Compound  Space group  Functional  E_form [eV/atom]
B16O3TiY10  P-3m1, No. 164  DFT (r2SCAN)  -1.15
AgGaNb2S5  Pmmm, No. 47  r²SCAN+rVV10  -0.72